Calculations on Sr2BiSe4 in Pbam with r²SCAN+rVV10 yield a colour parameter L* of 52, an a* value of 3, a CIE 1976 b* coordinate of -13 and a chroma C* of 13.
With DFT (r2SCAN), we obtain for ScHf4Zn5 in P4/mmm a colour parameter L* of 80, an a* value of -1, a CIE 1976 b* coordinate of 2 and a chroma C* of 2.
With DFT (r2SCAN), we obtain for SrMgCu in P-62m a colour parameter L* of 86, an a* value of -2, a CIE 1976 b* coordinate of 11 and a chroma C* of 12.
With DFT (r2SCAN), we obtain for Mg13Al14 in Im-3m a colour parameter L* of 96, an a* value of 0.00, a CIE 1976 b* coordinate of 0.00 and a chroma C* of 0.00.
Calculations on SrCa2In2Ge in Cmcm with DFT (r2SCAN) yield a colour parameter L* of 74, an a* value of 1, a CIE 1976 b* coordinate of -1 and a chroma C* of 1.
Calculations on Sc4GeCSb in Cmcm with DFT (r2SCAN) yield a colour parameter L* of 72, an a* value of -1, a CIE 1976 b* coordinate of 3 and a chroma C* of 4.
With DFT (r2SCAN), we obtain for Sr5GeSi2 in I4/mcm a colour parameter L* of 73, an a* value of -2, a CIE 1976 b* coordinate of -3 and a chroma C* of 4.
Calculations on HfZrMoRh in P4mm with DFT (r2SCAN) yield a colour parameter L* of 78, an a* value of 4, a CIE 1976 b* coordinate of 3 and a chroma C* of 5.